Simulation summary

We ran RPA@r2SCAN on cubic CuAl (space group No. 221) and found that its total energy with respect to the Cmcm structure is 38.68 meV atom⁻¹.